## Si40C44H60 model of a-SiC:H at 42 at% H, reaction Si-CH3 + H2 → Si-H + CH4 of one molecule with one Si-CH3 bond, at a representative 1.88 Å Si–C bond, with the attacked Si coordinated by 4 C, and the leaving C by 3 H and 1 Si at 106°, 108° and 120° to that bond
rev-vdW-DF2 on r2SCAN+rVV10 geometries results
remark: the same calculation in r2SCAN+rVV10 missed its lab check on reaction energies; the glass is a bond-switching model
ΔEr (free gas + empty glass → reacted glass + free gaseous byproduct, < 0 if favorable): -0.23 eV

## Si(111) terminated with one F per outermost Si atom, etch step (*Si)SiF3 + F2(g) → *SiF + SiF4(g) (F2 breaking the last Si-Si back bond; once the site has reacted with 2 F2), A = 1.15 nm² per surface cell
RPBE//r2SCAN+rVV10 results
remark: not checked against measurements; an adsorbed atom starts beneath the surface; other bonds change too; the product probably lies well above its usual form
overall reaction energy, separated reactants to separated products: -6.98 eV